hydroxylated α-Al2O3 (0001) facet with bridge-bonded OH at a surface concentration of 15.3/nm², B atom (bonded to 3 O of the surface) of the adsorbed product of the step O-H* + (O)2BCl* → (O)3B* + HCl (earlier: BCl3 binds at O-H and loses Cl as HCl, then the grafted group loses Cl as HCl to another O-H), coverage 0.73 × 10¹⁴ cm⁻² | r2SCAN+rVV10 (remark: the product may have lower forms) | shortest B–O_surf bond distance: 1.39 angstrom | distance from B to the farthest surface O atom bonded to it: 1.40 angstrom | z − z(top heavy atom of the adsorbate-free surface): -0.1 angstrom